First-principles data

compound & case & functional & remark & relative energy ΔE of the reactant complex (free gas + empty glass = 0) [eV] \\
\hline
OSG (SiCOH) with two methyl groups per three Si atoms (modeled as Si$_{27}$C$_{18}$O$_{45}$H$_{54}$) & reaction Si-O + H2 → Si-H + H-O of one molecule with one Si-O bond, at one 1.63 Å bond picked for a low transition state, with the attacked Si bonded to 3 O and 1 C, and the leaving O to 2 Si at an angle of 134° to the bond & r²SCAN+rVV10 & not checked against measurements; the glass is a bond-switching model & 0.05 \\
hydrogenated amorphous silicon carbon nitride (SiCN:H) with 39 at.% H (model composition Si$_{36}$N$_{22}$C$_{28}$H$_{54}$) & reaction Si-N + CH3OH → Si-OCH3 + H-N of one molecule with one Si-N bond, at one 1.72 Å bond picked as typical, with the attacked Si bonded to 2 N and 2 C, and the leaving N to 3 Si at angles of 113° and 121° to the bond & PBE0-D3(BJ) on r²SCAN+rVV10 geometries & not checked against measurements; the glass is a bond-switching model & -0.57 \\